crystal, space group, system, method, remark, ⁶⁹Ga isotropic hyperfine coupling [MHz], axial hyperfine coupling constant b of ⁶⁹Ga (with A∥ = a + 2b) [MHz]
wurtzite GaN, "P63mc, no. 186", "Zn_Ga-v_N, charge +1, spin 1/2, about Cs symmetry, nucleus: Ga with 4 N at 1.93 to 1.98 Å, 3.07 Å from the atom with the most spin, mean of 2 alike", HSE06 hybrid DFT, "this charge is never the stable one; rough, as it's sensitive to the k-mesh; the isotropic part lacks core polarization", 20.8, 1.56